DFT results

## intermetallic Ti$_{13}$Ni$_{2}$ (P$\bar{1}$), Mo at the Ti position (next to 3 Ni and 11 Ti), doped with 7.69% molybdenum
DFT (LDA) results
N(E) within ~0.4 eV of E$_{F}$: 1.330 states/eV per atom